Computed values

1. BCdCl2CsO3Zn [No. 146]: PBEsol0 (remark: doubtful: it includes the strain energy of another functional's geometry) ΔE_mix vs. R32 CsZn2BO3Cl2 and R32 CsCd2BO3Cl2 -1.149 meV per atom